Crystal & System & Method & Bond length Al-Si (the shortest at the defect, 64-site cell, one k-point) [Å] \\
\hline
diamond cubic elemental silicon & Al_Si–Cr_i complex, charge +1, Cs but nearly C3v symmetry & PBEsol at r2SCAN's lattice & 2.361 \\